Within r2SCAN meta-GGA, a (001)-oriented surface of Ge6 Ta1 Zr2 (C222) (13.9 Å thick layer) is found to have an electron work function of 3.6 eV. Within r2SCAN meta-GGA, Hf2 Nb1 Si4 Ta3 W2 (Pm) is found to have an average distance between Ta and its 15 nearest neighbours of 3.025 Å and an average distance between Nb and its 15 nearest neighbours of 3.026 Å. Within PET-MAD-S 1.6 (machine-learned potential), As1 Fr1 Li2 (Pmmn) is found to have a bulk modulus of 19 GPa. aluminum orthoarsenate (P2_1) was studied in GGA-PBEsol, where its electron effective mass equals 0.57 m0.